Simulation summary

Formula, Symmetry, System, Functional, Remark, Result
reaction Si3H8* → SiH3SiH2SiH2* + H* on Si-terminated C54-TiSi2(111) precovered with 3.9 (Cp) per nm², -, A = 1.82 nm², harmonic transition-state theory on r2SCAN+rVV10//rev-vdW-DF2, "the same calculation in rev-vdW-DF2 missed its lab check on clean surfaces' barriers; it may split as it lands; the layer has a lower arrangement that the search missed; the barrier may be too high, as the path starts above the reactants' lowest state; the barrier may be too low, as DFT didn't follow the whole path", log10(kf/s⁻¹) at 200 °C -6.9; log10(kf/s⁻¹) at 300 °C -3.7; log10(kf/s⁻¹) at 400 °C -1.4
Mo3Al, Pm-3n, "Ar_{i}, argon pressure of 1 bar, provided no compound is formed", r2SCAN+rVV10 on rescaled r2SCAN geometries, not checked against measurements, log10 of the equilibrium concentration of dissolved Ar in atoms per host atom at 100 °C -177.5; log10 of the equilibrium concentration of dissolved Ar in atoms per host atom at 400 °C -101.5; log10 of the equilibrium concentration of dissolved Ar in atoms per host atom at 800 °C -66.3
Pca2₁ HfO2 with 6.25% Sn on the cation sites, -, "lattice-matched to the polar phase's (001) plane under -2% biaxial strain, own minimum-energy orientation, cation disorder from a single Hf30Sn2O64 SQS", HSE06 on r2SCAN+rVV10 geometries, not checked against measurements, calculated band gap (counting any defect levels) 5.63 eV
Mo, Im-3m, "cleavage through a sheet of Cd on Mo sites in the (100) plane, Γ_Cd = 2.52 nm⁻² (1 per 4 primitive 2D cells), cell charge q = 0, cleaved between atomic planes spaced by 1.58 Å", RPBE on rescaled r2SCAN geometries, not checked against measurements; may be of another magnetic state, "change in unrelaxed cleavage energy per Cd atom with respect to the pristine crystal -2.81 eV; ideal cleavage strength (rigid separation, estimated at the opening where the r2SCAN stress peaks) 31.5 GPa; relative change in maximum cleavage stress with respect to the pristine crystal, estimated at the separation where the r²SCAN traction peaks -15.1 %"
4H-SiC, -, "nearest-neighbor V_{Si}–Sc_{Si} pair, Si_k–Si_k site pair, M(q = 0) = 1 μ_B, M(q = -1) = 2 μ_B", HSE06, the same atoms are lower as another defect; the spin is unsure; may be a broken-symmetry spin state; such energies were too low in their lab check, "vertical PL energy, conduction band electron captured by the defect at q = 0 1.60 eV; vertical photoionization energy for electron emission from charge state -1 2.41 eV; Eem^vert (h⁺ capture, initial q = -1) 0.73 eV; vertical photoionization energy for hole emission from charge state 0 1.54 eV"
HfSiO4, I41/amd, Ta on Si's site, HSE06, this method missed its lab check on levels, 300 K emission peak width (FWHM) for capture of a VBM hole by the 0 charge state 0.74 eV
"the intermediate in the aqueous cleavage of the Si-H bond of Si(OH)-H on an edge of a ten-atom cage cut from silicon and capped with H, as on a (100) face (a cluster model of silicon) by F⁻ with NH4⁺", -, "3 further explicit waters, etchant at 1 mol/L, its parts already together, associative path; at this point: adduct", B3LYP-D4/C-PCM, -, silicon–hydrogen separation along the bond to the leaving group 1.545 Å; new Si–F bond length 1.908 Å; angle θ between the newly formed bond and the bond to the leaving group (LG) 175 degrees
wurtzite GaN with Li on 8.33% of the cation sites and Ta on 8.33% of the cation sites, -, "stress-free, one quasi-random Ga40Li4Ta4N48 cell, uniform polarization reversal through the layered hexagonal structure", r2SCAN+rVV10, -, volume per cation at the transition state 22.44 Å3; c/a ratio at the transition state 1.402; calculated band gap (at the transition state) 1.51 eV